## amorphous In-Zn oxide (In:Zn = 1:3), O atom (bonded to 3 In and 1 Zn; 2.56 Å from the defect) at an O vacancy (charge +2; the missing O was bonded to 1 In and 3 Zn; nearest metals Zn at 2.1 Å, In at 2.2 Å, Zn at 2.3 Å, Zn at 2.4 Å and In at 3.4 Å)
HSE06 on r²SCAN geometries results
remark: such values missed their lab check; a learned potential made the glass; includes a lasting rearrangement of the glass
¹⁷O quadrupolar coupling constant C_Q: -4.22 MHz

## amorphous mixed oxide of indium, gallium and zinc in the atomic proportions 2:1:1, O atom (bonded to 4 In at 2.13 to 2.38 Å), melt-quench model no. 7, without defects
LAK on r²SCAN geometries results
remark: such values missed their lab check; a learned potential made the glass; the sign means little, as η is near 1
¹⁷O quadrupolar coupling constant C_Q: -0.73 MHz

## amorphous In-Ga-Zn oxide (In:Ga:Zn = 3:2:1), O atom (bonded to 3 In; 2.71 Å from the defect) at interstitial H (charge +1; as a hydroxyl; nearest metals Zn at 2.4 Å, Ga at 2.5 Å, In at 2.6 Å, In at 2.9 Å and Ga at 3.0 Å)
LAK on r²SCAN geometries results
remark: such values missed their lab check; a learned potential made the glass
¹⁷O quadrupolar coupling constant C_Q: 4.97 MHz

## amorphous mixed oxide of indium, gallium and zinc in the atomic proportions 1:1:2, O atom (bonded to 2 In and 1 Ga; 3.51 Å from the defect) at interstitial H (charge +1; as a hydroxyl; nearest metals Ga at 2.4 Å, Zn at 2.5 Å, Ga at 3.2 Å, In at 3.3 Å and In at 3.6 Å)
HSE06 on r²SCAN geometries results
remark: such values missed their lab check; a learned potential made the glass
¹⁷O quadrupolar coupling constant C_Q: 6.23 MHz

## amorphous oxide of In and Ga in the atomic ratio 1:2, O atom (bonded to 2 In and 2 Ga; 3.67 Å from the defect) at interstitial H (charge -1; as a hydroxyl; nearest metals In at 2.6 Å, In at 2.7 Å, Ga at 2.9 Å, Ga at 3.0 Å and Ga at 3.2 Å)
r2SCAN results
remark: such values missed their lab check; a learned potential made the glass; metals trap two of the electrons, and in HSE06 such forms are almost never as stable as charge +1; includes a lasting rearrangement of the glass
¹⁷O quadrupolar coupling constant C_Q: -1.56 MHz
EFG asymmetry parameter η: 0.39

## amorphous oxide of In and Zn in the atomic ratio 1:1, O atom (bonded to 2 In and 2 Zn at 1.89 to 2.21 Å), melt-quench model no. 2, without defects
LAK on r²SCAN geometries results
remark: such values missed their lab check; a learned potential made the glass
¹⁷O quadrupolar coupling constant C_Q: -2.03 MHz

## amorphous mixed oxide of indium, gallium and zinc in the atomic proportions 4:2:3, O atom (bonded to 4 In; 2.46 Å from the defect) at an O vacancy holding two H (charge 0; as two H on metals; the missing O was bonded to 3 In; nearest metals In at 1.9 Å, In at 2.2 Å, In at 2.3 Å, Zn at 2.9 Å and Zn at 3.2 Å)
LAK on r²SCAN geometries results
remark: such values missed their lab check; a learned potential made the glass
¹⁷O quadrupolar coupling constant C_Q: 3.09 MHz

## low-density a-InGaZnO4 (ρ = 5.24 g/cm³), O atom (bonded to 2 Ga and 2 Zn at 1.88 to 2.17 Å), melt-quench model no. 3, without defects
r2SCAN results
remark: such values missed their lab check; a learned potential made the glass
¹⁷O quadrupolar coupling constant C_Q: 2.23 MHz
EFG asymmetry parameter η: 0.64

## amorphous oxide of In and Zn in the atomic ratio 2:1, O atom (bonded to 4 In; 3.89 Å from the defect) at an O vacancy (charge 0; the missing O was bonded to 3 In; nearest metals In at 1.7 Å, In at 1.8 Å, In at 2.8 Å, In at 3.3 Å and In at 3.7 Å)
r2SCAN results
remark: such values missed their lab check; a learned potential made the glass
¹⁷O quadrupolar coupling constant C_Q: -3.06 MHz
EFG asymmetry parameter η: 0.41

## amorphous oxide of Ga and Zn in the atomic ratio 1:1, O atom (bonded to 3 Ga; 2.99 Å from the defect) at an O vacancy (charge +2; the missing O was bonded to 2 Ga and 2 Zn; nearest metals Ga at 1.8 Å, Ga at 2.4 Å, Zn at 2.5 Å, Zn at 2.8 Å and Zn at 2.8 Å)
LAK on r²SCAN geometries results
remark: such values missed their lab check; a learned potential made the glass; includes a lasting rearrangement of the glass
¹⁷O quadrupolar coupling constant C_Q: 5.29 MHz

## amorphous mixed oxide of indium, gallium and zinc in the atomic proportions 2:2:1, O atom (bonded to 3 In and 1 Ga at 1.92 to 2.37 Å), melt-quench model no. 4, without defects
LAK on r²SCAN geometries results
remark: such values missed their lab check; a learned potential made the glass
¹⁷O quadrupolar coupling constant C_Q: 2.51 MHz

## amorphous In-Ga-Zn oxide (In:Ga:Zn = 5:1:3), O atom (bonded to 3 In and 1 Zn; 3.67 Å from the defect) at interstitial H (charge +1; as a hydroxyl; nearest metals Zn at 2.3 Å, In at 2.6 Å, In at 2.7 Å, In at 2.8 Å and In at 2.9 Å)
r2SCAN results
remark: such values missed their lab check; a learned potential made the glass
¹⁷O quadrupolar coupling constant C_Q: 3.89 MHz
EFG asymmetry parameter η: 0.13